{"compound": "Nd2Rh2AuSi3", "space_group": "Amm2", "system": "(001) slab", "method": "RPBE", "O adsorption energy (RPBE) [eV]": -0.97}